- monoclinic ScAg<sub>3</sub>AsPO<sub>8</sub> (Cm, #8): SevenNet-l3i5 (machine-learned potential) (remark: doubtful: the cell and its end members may not have kept one structure) enthalpy of mixing ΔH<sub>mix</sub> from the C2/m end members ScAg<sub>3</sub>As<sub>2</sub>O<sub>8</sub> and ScAg<sub>3</sub>P<sub>2</sub>O<sub>8</sub> 1.271 meV atom⁻¹